## amorphous SiO$_2$ with 4.1 OH per 100 Å² of surface, reaction O-H* + SiMe2(nBu)(NMe2) → O-SiMe2(nBu)* + HNMe2 (SiMe2(nBu)(NMe2) = butyl(dimethylamino)dimethylsilane), cell footprint 1.45 nm²
r2SCAN+rVV10 results
remark: one patch of a glass that a learned potential made; the slab has a lower form
lower limit on the imaginary-mode wavenumber at the TS: 47 cm^-1
ZPE correction to the transition-state energy, relative to the separated reactants: 0.14 eV